DFT results

Q: What does HLE17 give for a Sn-on-Sb substitution (SnSb) in Bi1 Ca2 O6 Sb1 (R-3) (sublattice concentration 1/4)?
A: The computed widest gap near the Fermi level is 2.581 eV and the computed gap between filled and empty levels is 0.000 eV.